{"compound": "MgSc2O4", "space_group": "Fd-3m, No. 227", "method": "HSE06 hybrid DFT", "enthalpy of formation [eV/atom]": -3.43}
{"compound": "CsIn(TeO3)BrCl", "space_group": "P-1, No. 2", "system": "temperature: 300", "method": "Boltzmann equation in r²SCAN", "mean phonon Γ/ω at 300 K (r2SCAN BTE) [%]": 9.02}